Computed values

| Crystal | Space group | System | Functional | Remark | Result |
|---|---|---|---|---|---|
| Ca₂Pt₃PdZn₄ | P-4m2, tetragonal | Au atom occupying a Zn lattice site (site 2 of 3), 1 of 16 replaced | DFT-r2SCAN | - | ΔE_sub 0.61 eV |
| RuIn₂BiO₈ | Cmmm, orthorhombic | neutral Ru on the In site, 24-atom host supercell, chemical potentials taken from the elemental phases | DFT-HSE06 | doubtful: it includes the strain energy of another functional's geometry | formation energy 0.75 eV |
| KAg₂SbSe₄ | I-42m, tetragonal | (1 0 0) face, 17.5 Å thick | DFT-r2SCAN | - | E_vac − E_CBM 4.23 eV |
| HgGeSe | Pmn2₁, orthorhombic | (1 1 0) face, 13.3 Å thick | DFT (LDA) | - | ionisation energy 4.83 eV |
| CoNi₄Cu₃ | P3m1, trigonal | (11-20) face, 3.7 Å thick | DFT-PBEsol | - | workfunction 4.58 eV |
| K₄MnCl₆ | Im-3m, cubic | Br atom occupying a Cl lattice site, 1 of 18 replaced | DFT-HSE06 | - | ΔE_sub 0.35 eV |
| HfZr₄MoN₆ | P3m1, trigonal | C atom occupying a N lattice site (site 4 of 6), 1 of 24 replaced | DFT-r2SCAN | - | density of states within about 0.4 eV of the Fermi energy 0.396 states/eV per atom |
| Ba2Ag6As5 | I4/mmm | (101) surface, 8.9 Å film | DFT-PBEsol | - | density of states within about 0.2 eV of the Fermi energy 0.344 states/eV per atom |
| Na₃Ca₂TaO₆ | Fddd, orthorhombic | neutral Ca vacancy defect, 24 atoms/cell | DFT-r2SCAN | - | net spin magnetisation per cell 2 μB; maximum site-projected spin moment 0.568 μB |
| In₄GeS₃ | Pmmn, orthorhombic | (1 0 0) face, 13.9 Å thick | vdW-DF3-opt2 | - | workfunction 4.16 eV |
| LaTa₂Ir₂ | I4/mmm, tetragonal | Ni atom occupying an Ir lattice site, x_Ni = 25% | DFT (LDA) | - | density of states within about 0.4 eV of the Fermi energy 0.783 states/eV per atom |
| ScSbSe₂Te | - | neutral Se vacancy defect (next to 2 Sb and 1 Sc) in a sheet, 30 atoms/cell | DFT-HSE06 | - | calculated largest eigenvalue gap in the neighborhood of the Fermi level 0.465 eV; calculated HOMO-LUMO energy gap ΔE_HL 0.465 eV |